r²SCAN run on AlIn2As2Sb (Cm, #8) (remark: doubtful) finished: harmonic average of the effective mass of holes over crystal directions = 0.105 m_0
LDA run on SnSiS2Se2 (C2, #5) finished: harmonic average of the effective mass of holes over crystal directions = 0.530 m_0, Hill shear modulus = 13.32 GPa, polycrystalline Young's modulus (Hill) = 33.54 GPa, ν_VRH = 0.259, longitudinal acoustic velocity (polycrystalline average) = 3.151 km s⁻¹
HSE run on indium gallium antimonide In5Ga2Sb7 (I-4m2, #119) (remark: doubtful: the gap is so narrow that the bands may be inverted) finished: harmonic average of the effective mass of holes over crystal directions = 0.049 m_0
GGA-PBEsol run on ZnCdHfO4 (Amm2) (remark: doubtful) finished: harmonic average of the effective mass of holes over crystal directions = 1.685 m_0
LDA run on rubidium potassium thallium chloride RbKTl2Cl4 (P2/m, #10) (remark: doubtful) finished: harmonic average of the effective mass of holes over crystal directions = 1.322 m_0
GGA-PBEsol run on barium strontium hafnium oxide BaSr2Hf3O9 (P4/mmm, #123) (remark: doubtful) finished: harmonic average of the effective mass of holes over crystal directions = 1.325 m_0
vdW-DF2 run on PbSb2O6 (C2/m, #12) finished: harmonic average of the effective mass of holes over crystal directions = 1.246 m_0
PBEsol+D3(BJ) run on BeCaSnSiP4 (I-4) (remark: doubtful) finished: harmonic average of the effective mass of holes over crystal directions = 0.519 m_0
OFR2 run on Ca4HgO5 (I4/m) (remark: doubtful) finished: harmonic average of the effective mass of holes over crystal directions = 1.681 m_0
HSEsol run on yttrium indium oxide YInO3 (R3c, #161) (remark: doubtful) finished: harmonic average of the effective mass of holes over crystal directions = 1.881 m_0
r²SCAN run on barium titanium lead oxide Ba2TiPbO6 (Fm-3m, #225) (remark: doubtful) finished: harmonic average of the effective mass of holes over crystal directions = 1.229 m_0
EV93 run on PbCs2Se2O8 (R-3m, #166) finished: harmonic average of the effective mass of holes over crystal directions = 2.918 m_0
GGA-PBEsol run on Mg2CdZnS4 (Cm) finished: harmonic average of the effective mass of holes over crystal directions = 0.545 m_0, Hill shear modulus = 20.02 GPa, polycrystalline Young's modulus (Hill) = 54.25 GPa, ν_VRH = 0.355, longitudinal acoustic velocity (polycrystalline average) = 5.180 km s⁻¹
r²SCAN run on LaPbS2F (P4/nmm, #129) finished: harmonic average of the effective mass of holes over crystal directions = 0.955 m_0
rev-vdW-DF2 run on Na2K3Br5 (C2/m) finished: harmonic average of the effective mass of holes over crystal directions = 1.236 m_0
HSEsol run on CuNa2PS4 (I-4, #82) (remark: doubtful) finished: harmonic average of the effective mass of holes over crystal directions = 4.445 m_0
HSE run on KLi2Sb (R3m) (remark: doubtful) finished: harmonic average of the effective mass of holes over crystal directions = 0.402 m_0
r²SCAN run on sodium barium phosphide Na2BaP2 (I4/mmm, #139) finished: harmonic average of the effective mass of holes over crystal directions = 0.509 m_0
GGA-PBEsol run on Zn3Cd2SSe4 (R3m, #160) finished: harmonic average of the effective mass of holes over crystal directions = 0.268 m_0, Hill shear modulus = 22.50 GPa, polycrystalline Young's modulus (Hill) = 60.06 GPa, second-order elastic constant C11 = 94.68 GPa, second-order elastic constant C12 = 43.89 GPa
HSE run on Al3NPAs (P3m1, #156) (remark: doubtful: the gap is so narrow that the bands may be inverted) finished: harmonic average of the effective mass of holes over crystal directions = 0.278 m_0
BEEF-vdW run on Sr5S4Te (I4/m, #87) finished: harmonic average of the effective mass of holes over crystal directions = 0.560 m_0
revTPSS run on GaAlNaLiS4 (I-4, #82) finished: harmonic average of the effective mass of holes over crystal directions = 0.726 m_0, LiNaAl2S4–LiNaGa2S4 mixing energy (I-4 endmembers as reference) = 1.830 meV per atom
HLE17 run on Mg3CdHg2Te6 (C2/m) (remark: doubtful) finished: harmonic average of the effective mass of holes over crystal directions = 0.782 m_0
BEEF-vdW run on Rb4KH5 (R-3m) (remark: doubtful) finished: harmonic average of the effective mass of holes over crystal directions = 1.147 m_0